First-principles data

With PBEsol on HSE06 geometries, we obtain for antisite nitrogen on the silicon sublattice in beta-silicon nitride (charge +2, spin 1/2, about Cs symmetry, nucleus: N with 3 N at 1.33 to 1.35 Å, part of the defect, 2.58 Å from the atom with the most spin) an isotropic ¹⁴N hyperfine coupling a of -0.13 MHz, an axial ¹⁴N hyperfine coupling b (A∥ = a + 2b) of 0.19 MHz, a quadrupole coupling eQVzz/h of ¹⁴N of -1.61 MHz and a net spin on the atom (in its Voronoi cell) of -0.001 electrons. Calculations on a gallium monovacancy neighboring a substitutional germanium impurity at the gallium site in wurtzite gallium nitride (charge -1, spin 1/2, about Cs symmetry, nucleus: N with 3 Ga at 1.85 to 1.86 Å, 3.49 Å from the atom with the most spin, mean of 2 alike) with DD-PBE0 on HSE06 geometries yield an isotropic ¹⁴N hyperfine coupling a of 3.21 MHz, an axial ¹⁴N hyperfine coupling b (A∥ = a + 2b) of 1.79 MHz, a quadrupole coupling eQVzz/h of ¹⁴N of -2.21 MHz and a net spin on the atom (in its Voronoi cell) of 0.034 electrons.